Compound, Case, Functional, Remark, "Ga 1s binding energy shift without final-state effects, relative to the Ga average in the defect-free film [eV]", Initial-state chemical shift of the Ga 1s XPS binding energy from the same atom's defect-free value [eV]
amorphous InGaZnO4, "Ga atom (bonded to 4 O; 3.25 Å from the defect) at interstitial H (charge -1; as a hydroxyl; nearest metals Ga at 2.6 Å, Zn at 2.6 Å, Zn at 2.7 Å, In at 3.0 Å and Ga at 3.2 Å)", r2SCAN, "not checked against measurements; a learned potential made the glass; it may ionize in a larger cell; metals trap two of the electrons, and in HSE06 such forms are almost never as stable as charge +1; includes a lasting rearrangement of the glass; without the cell's charged background, about 0.2 eV higher per unit of positive charge; with the core hole its sign may differ", -0.06, 0.08